DFT results

At the r2SCAN level, the H-decorated Si dangling-bond defect (two Si-Si back bonds, one Si-O back bond) close to the Si(001)-HfSiO4 interface (depth 0.6 Å in the Si, lower (001) face against HfSiO4, interface 2) (remark: one site in one model; a lower structure may be missing; the same calculation in HSE06 missed its lab check) shows an E(products) − E(reactants) for passivation by atom exchange with molecular H2, with εF at silicon midgap of -1.17 eV.

According to r2SCAN, B on Si's site with added H near the interface of SiO2 on Si0.75Ge0.25(001) strained to Si (in the Si0.75Ge0.25, 3.5 Å away from interface 1) (remark: one site in one model; not checked against measurements) has a passivation reaction energy relative to H2 molecules, with the Fermi level at Si0.75Ge0.25 midgap (negative if exothermic) of 0.63 eV.